We ran r2SCAN+rVV10 on Cs3 Pm3 Pu1 S8 in R3̄m, No. 166 and found that its volume is 31.9 Å³/atom.